Computed values

| Formula | Symmetry | Functional | one-shot GW bandgap before subtracting the exciton binding energy [eV] |
|---|---|---|---|
| Hg2BOF3 | Cm | G₀W₀@r²SCAN, before the exciton | 4.23 |
| Na5Sr4Nb7O24 | R3 | G₀W₀@r²SCAN, before the exciton | 4.74 |
| TiNa2Se2S | Imm2 | G₀W₀@r²SCAN, before the exciton | 2.53 |
| Na2MgSiS4 | Pc | G₀W₀@r²SCAN, before the exciton | 5.49 |
| NbAlPbSrO6 | F-43m | G₀W₀@r²SCAN, before the exciton | 4.73 |
| Na2Ta2O5F2 | I41md | G₀W₀@r²SCAN, before the exciton | 6.00 |